At the LAK on r²SCAN geometries level, InAs (F-43m) at a substitutional B doping level of 5.6×10²⁰ cm⁻³ (In-site dopant fraction x = 3.12%) (periodic array of neutral dopants, at the undoped r2SCAN+rVV10 lattice, no spin-orbit coupling) (remark: not checked against measurements) shows a dopant scattering potential for electrons (rms matrix element times cell volume, between states 0.90 Å⁻¹ apart and 1.27 eV from the band edge) of 260 eV Å³.
At the HSE06 on r²SCAN geometries level, SiGe (F-43m) at a substitutional P doping level of 7.3×10²⁰ cm⁻³ (Si-site dopant fraction x = 3.12%) (ordered alloy, periodic array of neutral dopants, at the undoped r2SCAN lattice, no spin-orbit coupling) (remark: not checked against measurements) shows a dopant scattering potential for electrons (rms matrix element times cell volume, between states 0.57 Å⁻¹ apart and 0.04 eV from the band edge) of 2 eV Å³.